Calculated properties

PBEsol on r2SCAN geometries gives substitutional B solute on the Si site at a coherent (111) twin boundary in SiC (space group F4̄3m) (a rotation twin, charge -1) (remark: not checked against measurements) a dopant segregation energy at the site closest to the fault plane, taken from the side of the polar fault with the lower dopant energy, negative values meaning segregation is favored of 0.018 eV and a dopant segregation energy at the most favorable site near the fault, taken from the side of the polar fault with the lower dopant energy, negative values meaning segregation is favored of 0.002 eV.

PBEsol on r2SCAN geometries gives Zr on Rh's site at the antiphase boundary on (110) in RhAl (space group Pm-3m) (with a shift of 1/2[1-11], after sliding sideways from the ideal structure) (remark: not checked against measurements) a segregation energy at the site closest to the fault plane (negative = bound) of -1.345 eV.

PBEsol on r2SCAN geometries predicts that C on N's site at the I2 stacking fault on (0001) in InN (space group P63mc) (charge -1) (remark: not checked against measurements) has a dopant segregation energy at the site closest to the fault plane, taken from the side of the polar fault with the lower dopant energy, negative values meaning segregation is favored of 0.062 eV and a dopant segregation energy at the most favorable site near the fault, taken from the side of the polar fault with the lower dopant energy, negative values meaning segregation is favored of -0.009 eV.

HSE06 on r2SCAN geometries (VASP) predicts that substitutional In solute on the Ge site at a coherent (111) twin boundary in Ge (space group Fd3̄m) (charge 0, with its carrier, as in a heavily doped crystal) (remark: not checked against measurements; the cell has little or no gap) has a segregation energy at the site closest to the fault plane (negative = bound) of -0.045 eV.

r2SCAN predicts that substitutional Cu solute on the Pt site at a coherent (111) twin boundary in Pt (space group Fm3̄m) (remark: not checked against measurements) has a segregation energy at the site closest to the fault plane (negative = bound) of 0.045 eV and a segregation energy at the lowest-energy site near the fault (negative = bound) of -0.016 eV.

r2SCAN gives substitutional Se solute on the Ti site at the (0001) deformation fault (I2) in Ti (space group P6₃/mmc) (remark: not checked against measurements; the reference site may not be converged; this method probably overstates the magnetism) a segregation energy at the site closest to the fault plane (negative = bound) of -0.482 eV.

PBEsol on r2SCAN geometries gives substitutional Sb solute on the C site at a coherent (111) twin boundary in C (space group Fd3̄m) (charge +1) (remark: not checked against measurements) a segregation energy at the site closest to the fault plane (negative = bound) of -0.444 eV.

RPBE on r2SCAN geometries predicts that Ge on Al's site at the top of the slip by 1/6[11-2] on (111) in Al (space group Fm-3m) (remark: not checked against measurements) has a segregation energy at the site closest to the fault plane (negative = bound) of -0.094 eV.

BEEF-vdW on rescaled rev-vdW-DF2 geometries predicts that a single Cu-for-Mo substitution in the uppermost atomic plane of Mo(111) (remark: the same calculation in rev-vdW-DF2 missed its lab check on pure metals; reference state: run without spin, though it may be magnetic) has a ΔE_seg (this site minus the equivalent site at 5.2 Å depth) of -1.66 eV.

r2SCAN gives substitutional I solute on the Se site at a coherent (111) twin boundary in ZnSe (space group F4̄3m) (a rotation twin, charge +1) (remark: not checked against measurements) a dopant segregation energy at the site closest to the fault plane, taken from the side of the polar fault with the lower dopant energy, negative values meaning segregation is favored of -0.013 eV.

PBEsol on rescaled r2SCAN geometries (VASP) gives substitutional Si solute on the Ga site at a coherent (111) twin boundary in GaP (space group F4̄3m) (a rotation twin, charge +1) (remark: not checked against measurements; uncertain by about 0.005 eV from the potential step across the fault) a dopant segregation energy at the site closest to the fault plane, taken from the side of the polar fault with the lower dopant energy, negative values meaning segregation is favored of 0.010 eV and a dopant segregation energy at the most favorable site near the fault, taken from the side of the polar fault with the lower dopant energy, negative values meaning segregation is favored of -0.015 eV.

r2SCAN predicts that He interstitial at the (0001) I2 stacking fault in AlN (space group P6₃mc) (charge 0) (remark: not checked against measurements) has a segregation energy for the most stable site in the planar fault, with negative values meaning binding of 0.313 eV and a segregation energy at the lowest-energy site near the fault (negative = bound) of -0.007 eV.

r2SCAN gives substitutional Ag on the Au site at the maximum of the generalized stacking fault energy (GSFE) curve for 1/6[112̄] slip on the (111) plane in Au (space group Fm3̄m) (remark: not checked against measurements) a segregation energy at the site closest to the fault plane (negative = bound) of 0.020 eV, a segregation energy at the lowest-energy site near the fault (negative = bound) of 0.000 eV and a Δγ per 1% of sites (dilute random solution estimate) of 0.7 mJ/m².

PBEsol on r2SCAN geometries gives substitutional Mg on the Ta site at a stacking fault on the (0001) plane in TaSi₂ (space group P6₂22) (with a shift of 1/6[2-1-10]) (remark: not checked against measurements) a segregation energy at the site closest to the fault plane (negative = bound) of 0.234 eV and a segregation energy at the lowest-energy site near the fault (negative = bound) of 0.067 eV.

r2SCAN gives the Ru vacancy at the antiphase boundary on (110) in RuAl (space group Pm-3m) (with a shift of 1/2[1-11], after sliding sideways from the ideal structure) (remark: not checked against measurements) a segregation energy at the site closest to the fault plane (negative = bound) of 0.485 eV and a segregation energy at the lowest-energy site near the fault (negative = bound) of 0.002 eV.

RPBE on rescaled rev-vdW-DF2 geometries gives C in place of one Si atom 4.5 Å below the Si-terminated CoSi2(111) surface (remark: the same calculation in rev-vdW-DF2 missed its lab check on pure metals; the thin clean slab is slightly more stable with its upper planes slid; a whole plane shifted sideways, so it may depend on the slab's size; in this small cell a structure with slid planes lies lower; reference state: a whole plane shifted sideways, so it may depend on the slab's size) a ΔE_seg (this site minus the equivalent site at 6.1 Å depth) of -0.15 eV.